At the r2SCAN level, TiURb2O6 (P4mm) (remark: without LO-TO splitting) shows a highest Γ-point phonon frequency of 807 1/cm.

At the DD-r²SCANH with spin-orbit coupling level, alpha-lead tin fluoride (P4/nmm) shows a lowest direct band-to-band transition energy minus band gap in DD-r2SCANH of 0.08 eV.